| formula | symmetry | system | functional | D(E) averaged from about 0.4 eV below to about 0.4 eV above EF [states/eV per atom] |
|---|---|---|---|---|
| NaInGe | F-43m, cubic | sodium-site mercury (HgNa), on 1 of 8 sublattice sites | AM05 | 0.192 |
| Ti2CN | P3m1, trigonal | titanium-site tin (SnTi) (site 1 of 6), on 1 of 24 sublattice sites | r²SCAN | 0.312 |
| SrNiSiN | P4/nmm, tetragonal | - | GAM | 0.361 |
| CaAlSi | I41md | - | r²SCAN | 0.335 |